{"formula": "LiGaSe2", "sg": "P-4m2", "case": "Na substituting for Li, 1 in 8", "xc": "PBEsol", "lattice constant a [Å]": 3.910, "lattice constant c [Å]": 6.162, "mean distance from the doped site to its 4 nearest neighbours [Å]": 2.707, "change in volume per atom [%]": 2.175}
{"formula": "MnP-type NiSi", "sg": "Pnma", "xc": "PBE", "density of states within about 0.4 eV of the Fermi level [states/eV per atom]": 0.291}
{"formula": "InGaNSb", "sg": "P3m1", "case": "(11-20) surface, 5.8 Å film", "xc": "vdW-DF-C09", "work function [eV]": 4.6}
{"formula": "ordered Mg0.5Zn0.5Se", "case": "(11-20)-oriented film, about 8 Å thick ({110} on the underlying cubic axes), with Te for the outermost Se", "xc": "PW91", "calculated smallest direct gap [eV]": 2.200}
{"formula": "rock-salt BrRb", "case": "(001) slab, 13.6 Å film", "xc": "PBEsol", "surface energy [J/m²]": 0.1}
{"formula": "CsCl-type CsH", "sg": "Pm-3m", "case": "neutral H vacancy, 32-atom cell", "xc": "PBE", "mean outward shift of the defect site's first shell of neighbours [Å]": 0.059, "largest shift of a host atom [Å]": 0.059}
{"formula": "NbMoSe4", "case": "sheet", "xc": "PBEsol", "work function [eV]": 5.5}
{"formula": "ordered PtS0.25Se1.75", "sg": "No. 6", "case": "Se-site As (As_Se) (site 5 of 5), 7.14% As", "xc": "r2SCAN+rVV10", "density of states within about 0.4 eV of the Fermi level [states/eV per atom]": 0.173}
{"formula": "Co2NiSi6", "sg": "P-3m1", "case": "(11-20) surface, 3.8 Å film", "xc": "r2SCAN+rVV10", "density of states within about 0.2 eV of the Fermi level [states/eV per atom]": 0.476}
{"formula": "BiGa2O6Y", "sg": "No. 146", "case": "neutral Ga vacancy defect (Vac_Ga) (site 1 of 2), 30-atom cell", "xc": "PBE", "mean outward shift of the defect site's first shell of neighbours [Å]": 0.242, "largest shift of a host atom [Å]": 0.406}
{"formula": "zinc-blende GdO", "xc": "PBEsol", "lattice constant a [Å]": 5.314}
{"formula": "BaCdFSb", "sg": "No. 129", "case": "(100) slab, 9.3 Å film", "xc": "PBEsol", "remark": "doubtful: it includes the strain energy of another functional's geometry", "surface energy [J/m²]": 0.5}
{"formula": "ordered Zr0.5Ti0.5Si2", "sg": "No. 38", "case": "(010) slab, 7.2 Å film", "xc": "LDA", "work function [eV]": 4.6}
{"formula": "BiKTl2", "sg": "No. 225", "case": "(110) slab, 11.5 Å film", "xc": "PBE", "density of states within about 0.2 eV of the Fermi level [states/eV per atom]": 0.266}
{"formula": "InFe3O6", "sg": "R3", "case": "neutral Fe vacancy (site 2 of 3), 40-atom cell", "xc": "PBEsol", "net spin moment of the cell [μB]": 22, "largest spin moment on one atom [μB]": 3.754}
{"formula": "MoS2Se2Ta", "sg": "No. 156", "case": "neutral antisite S on the Ta sublattice (S_Ta), 24-atom cell, from the pure elements", "xc": "PBE+D3(BJ)", "defect formation energy [eV]": 4.3}